DFT results

When tetragonal Ba2MnCoO6 [P4/mmm, #123] is calculated with MACE-MPA-0 (machine-learned potential), the modulus of rigidity (Hill average) is 58.41 GPa, the Young's modulus (Voigt–Reuss–Hill average) is 141.6 GPa, the elastic stiffness constant C11 is 159.3 GPa, the elastic stiffness constant C12 is 41.65 GPa, the elastic stiffness constant C13 is 58.72 GPa and the elastic stiffness constant C33 is 107.4 GPa.
When Zn4Se3Te [Cm] is calculated with PET-OMAD-S (machine-learned potential), the modulus of rigidity (Hill average) is 26.11 GPa and the Young's modulus (Voigt–Reuss–Hill average) is 68.12 GPa.
When NaCuS [P4/nmm] is calculated with LDA, the modulus of rigidity (Hill average) is 31.28 GPa, the Young's modulus (Voigt–Reuss–Hill average) is 80.36 GPa, the elastic stiffness constant C11 is 123.1 GPa, the elastic stiffness constant C12 is 24.66 GPa and the elastic stiffness constant C13 is 42.06 GPa.
When tetragonal CaOsO2S [P4/mmm, #123] is calculated with MACE-MPA-0 (machine-learned potential) (remark: doubtful: it relaxed to a cell whose proportions differ from the given one's by over 8%), the modulus of rigidity (Hill average) is 49.92 GPa, the Young's modulus (Voigt–Reuss–Hill average) is 134.5 GPa, the elastic stiffness constant C11 is 267.9 GPa, the elastic stiffness constant C12 is 140.9 GPa, the elastic stiffness constant C13 is 69.34 GPa and the elastic stiffness constant C33 is 243.1 GPa.
We ran PET-MAD-S 1.6 (machine-learned potential) on CsCl-type SiRu and found that its modulus of rigidity (Hill average) is 128.9 GPa, its Young's modulus (Voigt–Reuss–Hill average) is 325.4 GPa, its elastic stiffness constant C11 is 436.4 GPa, its elastic stiffness constant C12 is 124.2 GPa, its elastic stiffness constant C44 is 113.4 GPa and its Poisson's ratio (Voigt–Reuss–Hill average) is 0.262.
We ran SevenNet-l3i5 (machine-learned potential) on tetragonal ordered Sn0.5Ge0.5C7 [P-4m2, #115] and found that its modulus of rigidity (Hill average) is 175.5 GPa, its Young's modulus (Voigt–Reuss–Hill average) is 426.1 GPa, its elastic stiffness constant C11 is 494.0 GPa, its elastic stiffness constant C12 is 57.86 GPa, its elastic stiffness constant C13 is 177.3 GPa and its elastic stiffness constant C33 is 427.4 GPa.
We ran PBEsol on tetragonal YInN2 [P4/mmm, #123] (at the lattice parameters of YScN2) and found that its modulus of rigidity (Hill average) is 124.4 GPa, its Young's modulus (Voigt–Reuss–Hill average) is 312.1 GPa, its elastic stiffness constant C11 is 379.9 GPa, its elastic stiffness constant C12 is 129.8 GPa, its elastic stiffness constant C13 is 121.0 GPa and its elastic stiffness constant C33 is 398.4 GPa.
We ran SevenNet-l3i5 (machine-learned potential) on tetragonal CaPd2PAs [P4mm, #99] and found that its modulus of rigidity (Hill average) is 21.71 GPa, its Young's modulus (Voigt–Reuss–Hill average) is 60.69 GPa, its elastic stiffness constant C11 is 143.1 GPa, its elastic stiffness constant C12 is 69.62 GPa, its elastic stiffness constant C13 is 79.88 GPa and its elastic stiffness constant C33 is 148.1 GPa.